| Compound | Space group | Case | Method | Frequency below which heat is carried (50%) [cm-1] | Frequency below which heat is carried (90%) [cm-1] |
|---|---|---|---|---|---|
| Mg2MnO4 | Cmmm | at 600 K | r2SCAN+U | 153 | 382 |